According to RPA@r²SCAN, trigonal MgZn₂O₃ [P3̄m1] has an energy relative to the Imm2 phase of 6.61 meV per atom.